formula & space group & system & functional & remark & isotropic ²⁷Al hyperfine coupling a [MHz] & axial ²⁷Al hyperfine coupling b (A∥ = a + 2b) [MHz] \\
\hline
wurtzite aluminum nitride & P6_3mc, hexagonal & Zn substituting for Al next to Ca substituting for Al, charge -1, spin 1/2, about Cs symmetry, nucleus: Al with 4 N at 1.88 to 1.90 Å, 3.21 Å from the atom with the most spin & r²SCAN on HSE06 geometries & the isotropic part lacks core polarization & 0.80 & 0.61 \\